First-principles data

[r2SCAN] HfCoSi2 (hafnium cobalt silicide) (space group Immm, orthorhombic): plasma frequency = 2.51 eV, rms Fermi velocity = 2.73 ×10⁵ m/s, resistivity times mean free path = 23.3 ×10⁻¹⁶ Ω m², lowest plasma frequency = 1.95 eV, highest plasma frequency = 3.33 eV, resistivity times mean free path along best axis = 14.2 ×10⁻¹⁶ Ω m²
[r2SCAN] Sr3UZr2N6 (strontium uranium zirconium nitride) (space group C2/m, monoclinic): plasma frequency = 2.41 eV, rms Fermi velocity = 3.93 ×10⁵ m/s, resistivity times mean free path = 34.3 ×10⁻¹⁶ Ω m², lowest plasma frequency = 2.31 eV, highest plasma frequency = 2.60 eV, resistivity times mean free path along best axis = 31.8 ×10⁻¹⁶ Ω m²